LAK on r2SCAN geometries gives a Zn atom (bonded to 6 O; 3.46 Å from the defect) at an O vacancy (charge 0; the missing O was bonded to 2 In and 2 Ga; nearest metals In at 1.6 Å, Ga at 2.0 Å, Ga at 2.4 Å, In at 2.6 Å and Zn at 2.9 Å) in amorphous InGaZnO4 (remark: such values missed their lab check; a learned potential made the glass) a quadrupole coupling C_Q of ⁶⁷Zn of -12.8 MHz.